First-principles data

At the MEAM (force field) level, MoSi2-type FeAl$_{2}$ (I4/mmm) shows a cell volume per atom of 14 Å3/atom.
According to rev-vdW-DF2, a (010) slab of HfTiN (Cmmm) (film 7.5 angstroms in thickness) (remark: doubtful: it includes the strain energy of another functional's geometry) has a specific surface energy of 2.9 J/m^2.
At the r²SCAN+rVV10 level, WMoSe$_{2}$Te$_{2}$ (P$\bar{6}$m2) shows a compression modulus of 45 GPa.
At the r2SCAN level, a (100) slab of Zr$_{2}$Au (I4/mmm) (film 9.9 angstroms in thickness) shows a D(E) averaged from about 0.2 eV below to about 0.2 eV above E$_{F}$ of 0.867 states/eV per atom.